Computed values

Formula; Symmetry; System; Functional; Remark; Static relative permittivity; experiment
InGa3P4; R3m; -; PBEsol; doubtful; 13.2; -
In2PbI6; R3; -; PBEsol; doubtful; 14.5; -
1:2 ordered perovskite Ba3CaTa2O9; -; -; r2SCAN; -; 45.1; static permittivity 30 (perovskite, ceramic, at 7 GHz)
CdInGaSe2Te2; C2; +2.4% uniaxial strain along [001]; PBEsol; doubtful; 12.3; -
GaAl6Sb7; R3m; -; PBEsol; doubtful; 14.1; -
HfSnGe2O8; P2/m; -; PBEsol; -; 17.3; -
YTlSe2; P6_3/mmc; (0001)-plane biaxial strain: +2%, cell clamped out of plane; r2SCAN; -; 24.0; -
BeCdSe2; Pmc2_1; -; PBEsol; -; 9.8; -
RbIrTe2; P6_3/mmc; cell parameters taken from CsIrTe2; PBEsol; doubtful; 16.0; -
alpha-V2O5; Pmmn; -; r2SCAN; doubtful: two programs disagree under PBEsol; 16.6; static permittivity 13.8
Na2MgSiTe4; I-42m; -; PBEsol; doubtful; 14.4; -
MgCdZn2TeSe3; Cm; -; r2SCAN; -; 9.3; -